Simulation summary

According to r2SCAN, the (010) surface plane of FeNiB in Ima2 (7.5 Å film) (remark: doubtful: it includes the strain energy of another functional's geometry) has a surface energy of 2.89 J/m². According to PBEsol, RbPbI3 in Pnma has a calculated bandgap of 2.33 eV. At the PBEsol level, TaNb3C4 in Pmm2 shows a DOS near E_F (about ±0.4 eV) of 0.233 states/eV per atom. According to PBE, the (111) surface plane of L12 LaPb3 (5.7 Å film) has a surface energy of 0.51 J/m². At the PBEsol level, LiCo2GaO4 in C2/m shows a minimum nearest-neighbour distance of 1.887 angstrom. At the r²SCAN+rVV10 level, a neutral Ta vacancy in HfTaSe4 in P-3m1 (24-atom cell) shows a DOS near E_F (about ±0.4 eV) of 0.296 states/eV per atom. At the HSE06@PBE level, the (010) surface plane of Ge2STe in Cm (8.0 Å film) shows a CBM depth below vacuum of 3.79 eV. At the PBEsol level, the (10-10) surface plane of wurtzite ZnTe in P63mc (7.4 Å film) shows a surface energy of 0.29 J/m². Experimentally, ZnTe (F-43m) has a surface energy of 0.56 J/m² ((110) face, fracture energy, fracture experiments). At the PBEsol level, the (111) surface plane of L12 Zr3Al (5.0 Å film) shows an E_vac − E_F of 4.04 eV. According to PBEsol, a sheet of MoTeSe has a calculated bandgap of 0.00 eV. At the rVV10 level, a (11-20) film of TiO (about 8 Å thick, with Si for the outermost Ti) shows a CBM depth below vacuum of 3.90 eV. At the MACE-MPA-0 (machine-learned potential) level, Pt2CoNiCu4Al8 in Fmm2 shows a Voigt–Reuss–Hill shear modulus of 35.65 GPa, a Young's modulus E in the Hill approximation of 99.03 GPa, an ω_max(Γ) of the simulation cell of 336.6 cm⁻¹, an excess enthalpy over a mechanical mixture of Pmm2 PtNiCu2Al4 and Pmm2 PtCoCu2Al4 of 4.815 meV atom⁻¹, a Poisson's ratio ν_H in the Hill approximation of 0.389 and a longitudinal sound velocity v_l (polycrystalline) of 5.056 km s⁻¹.